Calculated properties

Formula  Case  Method  Remark  Result
reaction AlH(Cp)* → AlH* + (Cp)* on Al/Ir-terminated IrAl(110)  -  RPBE//rev-vdW-DF2  only an estimate, as no saddle converged  energy barrier for the surface reaction from the adsorbed initial state 0.74 eV
Si–Ge bond cleavage in Si(OH)$_{3}$-GeH$_{3}$ (a cluster model of SiGe) by OH⁻ in aqueous solution  1 M etchant, 3 more waters treated explicitly, associative channel  LC-ωPBE-D3(BJ)/SMD//B3LYP-D4  this method missed its lab check; ωB97M-V's barriers for Ge and SiGe are far above those from measured etch rates  maximum Gibbs energy rise from the reactants or any minimum to a later transition state at 25 °C 55.0 kJ mol⁻¹; log10 of the reaction rate per bond in 1/s from the Eyring equation at 25 °C with 1 M etchant 3.2
pristine RuAl (110) facet  P atom (bonded to 3 Cl, and to Ru of the surface) of intact adsorbed PCl3, coverage = 1.00/nm2  r2SCAN+rVV10  at best metastable, as a reacted form is lower  d$_{min}$(P–Cl) 2.07 Å; d$_{max}$(P–Cl) 2.25 Å; d(P–Ru_surf) 2.14 Å; z coordinate relative to the highest non-hydrogen atom of the slab without adsorbate 2.2 Å
adsorption structure of MoO$_{2}$Cl$_{2}$ on unterminated cubic TaN(100), distorted  not dissociated, surface concentration 0.65E14 cm-2  rev-vdW-DF2  the same calculation in r2SCAN+rVV10 missed its lab check; the thin slab distorts; the surface is metastable, as it has a lower form  ΔE$_{ads}$ (negative means binding) -5.84 eV